Formula, Space group, Case, Theory, Remark, Mean distance from the Sc site to its first shell of neighbours [Å]
scandium aluminum oxide ScAlO₃, "Cm, #8", -, DFT-PBEsol, -, 2.032
scandium oxide Sc₂O₃, "C2/m, #12", -, DFT-PBE, -, 2.085
Sc₄GeO₈, "C2/m, #12", -, DFT-PBE, -, 2.107
InSc3O6, Cm, -, DFT-PBE, -, 2.131
ScTeCl, -, "nanosheet, using the GaTeCl cell parameters", DFT-r2SCAN, doubtful, 2.264
ScBN2, Cm, -, rVV10, doubtful: the result may have an error that comes from the set-up or the analysis, 2.134
scandium aluminum oxide Sc₃AlO₆, "Cm, #8", -, DFT-PBEsol, -, 2.068
gallium scandium oxide GaSc₃O₆, "Cm, #8", -, DFT-PBE, -, 2.098